## Ga migration in bulk fcc Cu
r2SCAN meta-GGA results
remark: this method missed its lab check
migration energy of the Ga–vacancy pair on Cu sites: 0.83 eV